First-principles data

- NaLi2IrH6 (space group P-3m1, trigonal): SG4 heat of formation -0.38 eV atom⁻¹
- Au2CuBi (space group P4/mmm): GGA-PBEsol heat of formation 0.04 eV atom⁻¹
- MgHgZn2Te4 (space group Aem2, orthorhombic): GGA-PBEsol heat of formation -0.42 eV atom⁻¹
- inverse Heusler Mn2CoAl (space group F-43m, cubic): RPA@PBEsol (remark: doubtful: it includes the strain energy of another functional's geometry) heat of formation -0.26 eV atom⁻¹
- Sc2BiSe (space group R3m, rhombohedral): GGA-PBEsol heat of formation -1.15 eV atom⁻¹
- Cd3SnPbSe5 (space group R3m, rhombohedral): PET-OMat-S (machine-learned potential) heat of formation -0.49 eV atom⁻¹
- Fe7Pd2 (space group P-3m1, trigonal): SOGGA11 heat of formation 0.03 eV atom⁻¹
- L12 AgCu3 (space group Pm-3m, cubic): PET-MAD-S 1.6 (machine-learned potential) heat of formation 0.09 eV atom⁻¹
- Ta3WC4 (space group Pm-3m, cubic): TM heat of formation -0.48 eV atom⁻¹
- C8H5FN2O6 (space group P-1, triclinic): r2SCAN+D3(BJ) heat of formation -0.33 eV atom⁻¹
- Nb4Al2BC (space group P312, trigonal): OFR2 (remark: doubtful: it includes the strain energy of another functional's geometry) heat of formation -0.55 eV atom⁻¹
- Al2BN2P (space group P3m1, trigonal): r2SCAN-L heat of formation -0.80 eV atom⁻¹
- Sr2RhAl (space group R3m, rhombohedral): MS2 (remark: doubtful: it includes the strain energy of another functional's geometry) heat of formation -0.37 eV atom⁻¹
- Ag2CdGeS4 (space group I-42m, tetragonal): RPA@r2SCAN (remark: doubtful: it includes the strain energy of another functional's geometry) heat of formation -0.48 eV atom⁻¹
- BaRh2Sn (space group P63/mmc, hexagonal): HSE heat of formation -0.60 eV atom⁻¹
- MgGa2 (space group I4/mmm, tetragonal): RPA@r2SCAN heat of formation -0.04 eV atom⁻¹ [measured: MgGa2 (phase not stated): formation enthalpy = -27.72 kJ/mol (derived from measured fusion and liquid mixing enthalpies, fusion and mixing calorimetry)]